DFT results

| Formula | Space group | Case | Functional | Ionization potential (IP) [eV] | experiment |
|---|---|---|---|---|---|
| anti-Ruddlesden-Popper Ca$_{4}$P$_{2}$O | - | (100) surface, slab thickness = 4.5 Å | PBEsol | 3.1 | - |
| YLuO$_{3}$ | P3m1, No. 156 | (11$\bar{2}$0) surface, slab thickness = 7.2 Å | HSE06@PBE | 5.8 | - |
| AlP | - | (110) film, about 10 Å thick, with As for the outermost P | PBE | 5.3 | - |
| SC16 gallium arsenide | - | (001) surface, slab thickness = 7.1 Å | LDA | 5.4 | GaAs (F-43m): ionisation energy 5.4 eV ((001) face, c(2x8) reconstruction, corrected value, ultraviolet photoemission) |